DFT results

crystal & system & theory & average distance between the defect Be atom and 4 neighboring Si atoms [Å] \\
\hline
4H-carborundum & Be substitutional on C (Be_C), 4H polytype, charge -1, C1 but nearly C3v symmetry & HSE06 at r²SCAN's lattice & 1.993 \\